First-principles data

| Formula | Symmetry | Method | Result |
|---|---|---|---|
| CsF6V2 | Imma, No. 74 | r²SCAN+rVV10 | mean atomic volume 16 Å³/atom |
| GaLuN2 | P3m1, No. 156 | DFT-r2SCAN | magnetic moment 0.0 μB per atom |